Simulation summary

With PBEsol, we obtain for GeRu [Pnma, #62] a mean atomic volume of 14.5 Å³ per atom. With PBEsol, we obtain for Sr4MgZn3Ge4 [C2/m] an aggregate compressional wave velocity V_P of 4.382 km s⁻¹, a transverse elastic wave velocity in the polycrystal of 2.695 km s⁻¹ and a Debye temperature from elastic wave velocities of 305.4 K. With PBEsol+DMFT, we obtain for CoFeMnPt [Imm2, #44] (-2.4% uniaxial strain along [100]) a largest long-lived d-shell local moment in the paramagnetic state of 2.625 Bohr magnetons and a largest instantaneous d-electron local moment of 3.099 Bohr magnetons. With MACE-MPA-0 (machine-learned potential), we obtain for HfTiNb2Si4 [Pmmm] (remark: doubtful: the cell is unstable against strain in DFT) a shear modulus (VRH average) of 39.52 GPa, an E_VRH of 108.9 GPa, a Poisson's ratio from the Hill-averaged bulk and shear moduli of 0.378, an aggregate compressional wave velocity V_P of 5.430 km s⁻¹, a transverse elastic wave velocity in the polycrystal of 2.403 km s⁻¹ and a Debye temperature from elastic wave velocities of 321.1 K.